Simulation summary

crystal & symmetry & method & mean atomic volume [Å3/atom] \\
\hline
tetragonal BrCl6CuFr2 & I4/mmm, No. 139 & r²SCAN+rVV10 & 30.0 \\